Computed values

## corundum (Al<sub>2</sub>O<sub>3</sub>), Mg substitutional on Al, 0 charge state, S = 1/2, symmetry close to C1
HSE06 hybrid DFT results
net spin on all the Al atoms: -0.02 electrons
net spin on all the Mg atoms: 0.00 electrons
net spin on all the O atoms: 1.02 electrons

## wurtzite AlN, vacant Al site neighboring the H interstitial, +1 charge state, S = 3/2, symmetry close to Cs
PBEsol on HSE06 geometries results
remark: a state with opposed spins is lower; the ground state is unsure
net spin on all the Al atoms: 0.07 electrons
net spin on all the H atoms: 0.04 electrons
net spin on all the N atoms: 2.89 electrons

## α-quartz SiO<sub>2</sub> in P3<sub>2</sub>21, Al substitutional on Si neighboring the F interstitial, +1 charge state, S = 1/2, symmetry close to C1
DD-PBE0 on HSE06 geometries results
remark: a lower, rearranged state exists; HSE06, which gave the structure, may spread the hole too far
net spin on all the Al atoms: -0.02 electrons
net spin on all the F atoms: 0.00 electrons
net spin on all the O atoms: 1.03 electrons
net spin on all the Si atoms: -0.02 electrons

## HfZrO4 in Pc, Al on Hf's site next to a vacancy of O, polar orthorhombic phase, Hf and Zr in alternate (001) planes, charge 0, spin 1/2, on the O site with 2 Hf and 2 Zr at a mean 2.19 Å, about C1 symmetry
PBEsol on HSE06 geometries results
net spin on all the Al atoms: 0.00 electrons
net spin on all the Hf atoms: 0.27 electrons
net spin on all the O atoms: 0.31 electrons
net spin on all the Zr atoms: 0.41 electrons

## diamond cubic Si in Fd-3m, Al on Si's site next to a vacancy of Si, charge 0, spin 1/2, about C2h symmetry
PBEsol on HSE06 geometries results
remark: sensitive to the k-mesh
net spin on all the Al atoms: 0.03 electrons
net spin on all the Si atoms: 0.97 electrons